InAs(110) clean surface, reaction Al (adatom) + In (top layer) → Al (top layer) + In (adatom) (incorporation of an adatom), 1.57 nm² cell
functional: r2SCAN+rVV10
remark: not checked against measurements
incorporation energy (negative if favourable): -0.96 eV